wurtzite AlN [P63mc], Ge on Al's site next to S on N's site, charge +1, spin 1/2, about Cs symmetry, nucleus: Al with 4 N at 1.88 to 1.92 Å, 2.67 Å from the atom with the most spin, mean of 2 alike by HSE (remark: this charge is never the stable one; the isotropic part lacks core polarization) -> principal ²⁷Al hyperfine coupling of smallest magnitude -7.01 MHz, intermediate-magnitude principal value of the ²⁷Al hyperfine tensor -16.0 MHz, aluminum-27 A-tensor principal value with the largest magnitude -16.0 MHz
amorphous In-Zn oxide (In:Zn = 1:2), O atom (bonded to 2 In and 2 Zn; 3.81 Å from the defect) at interstitial H (charge -1; as H on metal; nearest metals Zn at 1.6 Å, In at 1.9 Å, Zn at 2.1 Å, Zn at 2.6 Å and Zn at 3.2 Å) by HSE06 on r2SCAN geometries (remark: such values missed their lab check; a learned potential made the glass; usually not the lowest form at this charge) -> C_Q (e²qQ/h) of ¹⁷O -2.52 MHz
diamond cubic Si [Fd-3m, cubic], F_i-Se_Si associate, charge 0, spin 1/2, about Cs symmetry, nucleus: Si with 4 Si at 2.34 to 2.36 Å, 5.79 Å from the atom with the most spin, mean of 2 alike by DD-PBE0 on HSE06 geometries (remark: probably depends on the cell's size; sensitive to the k-mesh; the isotropic part lacks core polarization) -> Si-29 contact hyperfine constant -15.6 MHz, axial spin-dipolar term b of the ²⁹Si A-tensor (A∥ = a_iso + 2b) -0.21 MHz
Si2Cl6 adsorbed on fluorinated anatase TiO2(101), with 5.2 terminal F and 5.2 bridging F per nm², molecularly adsorbed at 0.86 per nm² by ωB97M-V//r2SCAN+rVV10 (remark: not checked against measurements) -> adsorption energy E_ads (negative = exothermic) -0.54 eV